| Crystal | Case | Theory | Remark | Result |
|---|---|---|---|---|
| 5-layer stack of MoS2 in AbA CaC BcB CbC BaB stacking | site order: bottom to top, uppercase = anion | r²SCAN+rVV10 | not checked against measurements | ⟨φ⟩_5 − ⟨φ⟩_4 (layer averages of the electrostatic potential at the atoms, numbered from the lowest layer) -61.5 mV; Δn_e transferred upwards from layer 4 to layer 5 1.78 ×10¹² cm⁻² |
| an 8-layer stack of WS2 in AbA BcB CaC AbA BcB CaC AbA BcB stacking | sites lettered from the bottom, anions in capitals | r²SCAN+rVV10 | not checked against measurements | ⟨φ⟩_5 − ⟨φ⟩_4 (layer averages of the electrostatic potential at the atoms, numbered from the lowest layer) -55.4 mV; Δn_e transferred upwards from layer 4 to layer 5 1.75 ×10¹² cm⁻²; ⟨φ⟩_6 − ⟨φ⟩_5 (layer averages of the electrostatic potential at the atoms, numbered from the lowest layer) -55.3 mV; Δn_e transferred upwards from layer 5 to layer 6 1.69 ×10¹² cm⁻²; ⟨φ⟩_7 − ⟨φ⟩_6 (layer averages of the electrostatic potential at the atoms, numbered from the lowest layer) -55.3 mV; Δn_e transferred upwards from layer 6 to layer 7 1.74 ×10¹² cm⁻² |